Simulation summary

Crystal & Symmetry & Case & Functional & Result \\
\hline
rocksalt indium monoselenide & #225 & +2.25% equibiaxial strain in (001) & vdW-DF3-opt2 & softest optical mode frequency at q = 0 (negative if unstable) 62.31 cm-1 \\
LaZn2Al2 & #123 & - & r²SCAN & softest optical mode frequency at q = 0 (negative if unstable) 128.0 cm-1; basal-plane resistivity due to electron-phonon scattering at 300 K 14.66 uOhm cm; phonon-limited resistivity along the c axis at 300 K 19.59 uOhm cm; electron-phonon coupling constant λ 0.265; 300 K electron mean free path 13.74 nm \\